Computed values

* Ba₂Au (P-3m1), shear strain of +3% between the [11-20] and [0001] directions: PBEsol density of states within about 0.2 eV of the Fermi level 0.777 states/eV per atom, mean Fermi velocity 4.390 10⁵ m/s, energy relative to the unstrained cell 0.566 meV/atom, shear stress 0.132 GPa
* MgZn₂As₂ (P-3m1): HSE06 (remark: without LO-TO splitting) top optical phonon 240 cm⁻¹
* PdNiGe (P4/nmm), +1% strain applied along the [110] axis: PET-OMat-S (machine-learned potential) (remark: without LO-TO splitting) top optical phonon 285 cm⁻¹
* SnSi₃ (Pmma), uniaxially strained by -3% along [001], zero transverse strain: GFN1-xTB (tight binding) energy relative to the unstrained cell 7.590 meV/atom, uniaxial stress, positive in tension -3.435 GPa
* CuIrS₂ (P2₁/m): PBEsol shear modulus (Hill average) 31.36 GPa, Young's modulus (Hill average) 86.79 GPa, Poisson's ratio (Hill average) 0.384, longitudinal speed of sound in a polycrystal 4.730 km/s, transverse speed of sound in a polycrystal 2.055 km/s, elastic Debye temperature 264.3 K
* Hf₁₀PbSi (C2/m): r²SCAN (remark: without LO-TO splitting) top optical phonon 226 cm⁻¹
* BaAgAuF₆ (C2): HSE06 (remark: without LO-TO splitting) top optical phonon 628 cm⁻¹
* Ga₄BAs₃Sb₂ (Cm): HSE06 calculated band gap 0.93 eV
* CdSnSiO₅ (C2/c), -0.8% strain applied along the [001] axis: PBEsol energy relative to the unstrained cell 0.411 meV/atom, uniaxial stress, positive in tension -1.350 GPa
* LiSr4B3N6 (Im-3m): HSE06 calculated band gap 3.21 eV
* CsRbTe₂ (Pmc2₁), biaxial ε∥ = -1%, (001) plane: DD-r2SCANH calculated band gap 2.30 eV
* Si₂CGe (R3m): LAK (remark: doubtful: it includes the strain energy of another functional's geometry) energy of formation 0.41 eV per atom
* ZrTiSe₂Te₂ (P3m1): rVV10 elastic constant C33 44.13 GPa, elastic constant C44 12.32 GPa, Poisson's ratio (Hill average) 0.249
* NaAgIn₂S₂Te₂ (C2): rMS-RPBEl calculated smallest direct gap 1.097 eV
* B₂PAs (P-4m2): PBEsol volume 12.6 Å³ per atom
* GdTeSe2O (P4/nmm), +1.2% shear strain between [100] and [001]: PBEsol (remark: without LO-TO splitting) top optical phonon 442 cm⁻¹
* Ni₂CuZn (C2/m): PET-OMat-S (machine-learned potential) (remark: without LO-TO splitting) top optical phonon 277 cm⁻¹
* BaB₂GeO₆ (R-3): MACE-MPA-0 (machine-learned potential) volume 12.1 Å³ per atom
* Li₂PdH₆ (Fm-3m): r²SCAN energy of formation -0.23 eV per atom
* V₂Te (P4/nmm): r2SCAN+D3(BJ) lattice constant a 3.217 Å, lattice constant c 10.34 Å, density 7.122 g/cm³, mean distance to the nearest neighbour 2.660 Å, mean distance from Te to its 5 nearest neighbours 2.767 Å
* 211 MAX phase Zr₂AlC: HISS+SOC volume 17.2 Å³ per atom
* RuNbCN (Amm2): PET-OMat-S (machine-learned potential) volume 10.7 Å³ per atom
* ScZrRuCu (Imm2): r²SCAN calculated band gap 0.00 eV
* In₂AlGaN₃Sb (Cm), keeping the In₂AlGaN₃As lattice: r²SCAN mean distance to the nearest neighbour 2.054 Å, mean distance from the Sb site to its 4 nearest neighbours 2.557 Å